First-principles data

CCSD(T) with measured sublimation enthalpies and rev-vdW-DF2's formation energy of the solid gives the reaction 3 MoO2Br2(g) + 7 SiCl4(g) + 11 H2(g) → Mo3Si(s) + 6 SiBrCl3(g) + 10 HCl(g) + 6 H2O(g) a ΔH_298K for the reaction of 0.41 eV. r2SCAN+rVV10 predicts that SiMe3(NMe2) adsorbed on α-cristobalite SiO2(101) with 4.9 OCH3 per nm² (molecular adsorption, coverage 0.61 nm⁻²) (remark: not checked against measurements; at best metastable, as a reacted form is lower in r2SCAN+rVV10) has an adsorption energy, negative when adsorption is favourable of -0.49 eV. optB88-vdW//rev-vdW-DF2 gives the reaction 2 Ni(iPr-dad)2(g) + 5 Al(CH3)2Cl(g) → Ni2Al3(s) + 3/2 AlCl3(g) + 1/2 AlCl(g) + 17 C2H2(g) + 8 HCN(g) + 26 H2(g) (iPr-dad: 1,4-diisopropyl-1,4-diazabutadiene) (remark: this method missed its lab check, putting depositions too far uphill) a ZPE-uncorrected reaction energy (electronic energies only) of 61.57 eV, a reaction Gibbs energy at 200 °C with all gaseous species at partial pressures of 1 bar of 23.82 eV, a reaction Gibbs energy at 300 °C with all gaseous species at partial pressures of 1 bar of 17.45 eV and a reaction Gibbs energy at 400 °C with all gaseous species at partial pressures of 1 bar of 11.02 eV. PBEsol on HSE06 geometries gives a complex of a substitutional Al impurity at the Hf site and a substitutional F impurity at the O site in HZO (HfZrO₄) [No. 7] (polar orthorhombic phase, Hf and Zr in alternate (001) planes, charge +1, spin 1/2, on the O site with 2 Hf and 1 Zr at a mean 2.11 Å, about C1 symmetry, nucleus: F with 1 Hf at 2.08 Å and 1 Zr at 2.21 Å, part of the defect, 2.61 Å from the atom with the most spin) (remark: a lower, rearranged state exists; in a test radical the isotropic part was over 25% off the all-electron value) an isotropic ¹⁹F hyperfine coupling constant of -5.02 MHz and an axial component b of the fluorine-19 hyperfine interaction (A∥ = a_iso + 2b) of 13.3 MHz.